Calculated properties

Ga4BAs3Sb2 (R3m, #160), neutral hydrogen interstitial, 40-site supercell; r²SCAN; computed gap between filled and empty levels: 0.000 eV
Sc4Sn3 (I-43d); r²SCAN (remark: doubtful: the average over energy may be far from the value at the Fermi level itself, and can even change the other way); density of states within about 0.4 eV of the Fermi level: 0.601 states/eV per atom
L21 Co2TiGe; PBEsol+DMFT; computed band gap: 0.00 eV
Al3NiMn2 (P4/mmm, #123), (110) face, film thickness 7.8 Å; GGA-PBEsol; density of states within about 0.2 eV of the Fermi level: 0.627 states/eV per atom; spin polarisation near the Fermi level: -13.91 %; largest spin moment on one atom: 2.713 μB